| formula | case | theory | remark | average polar shift of Zr in the a direction [Å] | b component of the average Zr polar displacement [Å] | avg. Zr polar shift ∥ c [Å] |
|---|---|---|---|---|---|---|
| perovskite BaZrO3 with 2 substitutional Er_Zr and 1 V_O in 8 formula units | minimum-energy configuration among those tried, full stress relaxation, space group 25, pseudocubic axes a ≤ b ≤ c | r2SCAN+rVV10 | not checked against measurements; includes local shifts around the defects | 0.000 | 0.021 | 0.000 |